Compound & System & Method & Remark & Result \\
\hline
clean Mo(110) & reaction C4H10O3P* → C4H10O2P* + O* at a full inhibitor layer of butylphosphonic acid (bound by BuPO3H2 → PC4H10O3* + ½ H2; 5.9 per nm²), surface cell area 1.54 nm² & rev-vdW-DF2//r²SCAN+rVV10 & r2SCAN+rVV10 missed its lab check on layers' densities and losses; other bonds change too; the products may lie far above their lowest places & reaction energy (to the adsorbed products) 0.04 eV \\
Ru(0001) with a terrace O coverage of 8.9 nm⁻² & etch step *RuO + *O → RuO2(g) (the Ru is an adatom, and takes O from the terrace), 1.01 nm² supercell & r²SCAN+rVV10 & not checked against measurements & reaction energy (to the adsorbed products, before desorption) -0.29 eV; reaction energy (to the adsorbed product in its lowest form found) -0.52 eV \\